Computed values

r²SCAN gives La4IrSn [No. 15] a nearest neighbours (La–Ir) of 2.77 Å and a nearest neighbours (La–Sn) of 3.38 Å.
r²SCAN+U+rVV10 predicts that cubic TlMnCl3 has a nearest neighbours (Mn–Cl) of 2.49 Å and a nearest neighbours (Tl–Cl) of 3.53 Å.
r²SCAN+rVV10 gives C26H28O2S4 [P-1] a nearest neighbours (C–H) of 1.08 Å, a nearest neighbours (C–O) of 1.21 Å, a nearest neighbours (C–C) of 1.38 Å and a nearest neighbours (C–S) of 1.72 Å.
r²SCAN predicts that CaSF [No. 64] has a nearest neighbours (S–S) of 2.10 Å and a nearest neighbours (Ca–F) of 2.34 Å.
r²SCAN+U+rVV10 predicts that MnCl4 [No. 13] has a nearest neighbours (Mn–Cl) of 2.18 Å.
r²SCAN predicts that TaCu4Au [No. 216] has a nearest neighbours (Cu–Cu) of 2.40 Å, a nearest neighbours (Cu–Au) of 2.82 Å and a nearest neighbours (Ta–Cu) of 2.82 Å.
r²SCAN gives BaNbRhAs2 [No. 119] a nearest neighbours (Nb–As) of 2.55 Å, a nearest neighbours (Rh–As) of 2.55 Å and a nearest neighbours (Ba–As) of 3.45 Å.
r²SCAN predicts that Ca3NpN4 [No. 139] has a nearest neighbours (Np–N) of 1.97 Å and a nearest neighbours (Ca–N) of 2.43 Å.